First-principles data

| formula | space group | case | functional | remark | result |
|---|---|---|---|---|---|
| cubic SrTiO3 | Pm-3m | interstitial Cl | DFT-HSE06 | the guest may have taken a host atom's site | shortest Cl–Ti separation, defect charge +1 2.31 Å; shortest Cl–Ti separation, defect charge -1 2.35 Å |
| rutile TiO2 | P42/mnm | Cl_O defect | DFT-r2SCAN | - | shortest Cl–Ti separation, defect charge +1 2.30 Å; off-center displacement of Cl (charge state +1) 0.19 Å; shortest Cl–Ti separation, defect charge 0 2.29 Å; off-center displacement of Cl (charge state 0) 0.15 Å |